DFT results

When tetragonal Ni2Pt (I4/mmm) is calculated with LAK, the magnetic moment is 0.63 μB per atom.
When a freestanding sheet of NiO is calculated with PBE, the magnetic moment is 0.53 μB per atom.
We ran LDA on orthorhombic VWZr2O8 (Cmmm) (-1.5% (001) biaxial strain) and found that its magnetic moment is 0.25 μB per atom.
When TiNb3Co4 (P4/mmm) is calculated with PBE, the magnetic moment is 0.77 μB per atom.
When orthorhombic CrIrO4 (Cmmm) is calculated with SCAN (remark: not the ground state), the magnetic moment is 0.00 μB per atom.
We ran PBE+U on monoclinic SrEuSiS4 (P21/m) and found that its magnetic moment is 1.00 μB per atom.
When tetragonal VMnLiF6 (P42nm) (-2.25% (110) biaxial strain) is calculated with r2SCAN, the magnetic moment is 0.78 μB per atom.
When monoclinic VAu3O4 (C2/c) is calculated with PBE+U, the magnetic moment is 0.00 μB per atom.
When cubic MoNiCa2O6 (Fm-3m) is calculated with r2SCAN, the magnetic moment is 0.00 μB per atom.
We ran rSCAN on rhombohedral Al3VO6 (R3) and found that its magnetic moment is 0.20 μB per atom.
We ran PBE on monoclinic Cu2AgCo5 (Pm) (+0.8% (100) biaxial strain) and found that its magnetic moment is 1.06 μB per atom.
When Tl2CrO2F (P-3m1) is calculated with r2SCAN, the magnetic moment is 0.50 μB per atom.